Compound, System, Functional, Remark, "Segregation energy at the most stable site, relative to an interstitial site in bulk Rh (negative = favorable segregation) [eV]"
N-doped Σ9 (221)[1-10] symmetric tilt grain boundary of fcc Rh, solute coverage of one atom per 0.87 nm², r²SCAN, this method missed its lab check, -1.09